Computed values

We ran HSE06+D3(BJ) on S on O's site near the interface of amorphous HfO2 on monolayer MoS2 (0.9 Å into the amorphous HfO2 from interface 2, at a site bonded to 3 Hf) (remark: one site in one model; a metastable level; a nearby site is lower; a lower state of another sort isn't counted; includes a wider rearrangement of the stack; not converged with the cell's size; this method missed its lab check) and found that its transition level above valence band of monolayer MoS2 (+3/+2) is 0.14 eV, its transition level below conduction band of monolayer MoS2 (+3/+2) is 1.98 eV, its transition level above valence band of amorphous HfO2 (+3/+2) is 1.05 eV and its transition level below conduction band of amorphous HfO2 (+3/+2) is 4.51 eV.

When an O vacancy near the interface of a-SiO₂ on ML MoS₂ (d = 7.3 Å from interface 2 into a-SiO₂, local coordination 2 × Si) is calculated with TASK (remark: one site in one model; a metastable level in HSE06; not converged with the cell's size; the same calculation in HSE06 missed its lab check), the transition level above valence band of monolayer MoS2 (+2/+1) is 1.26 eV.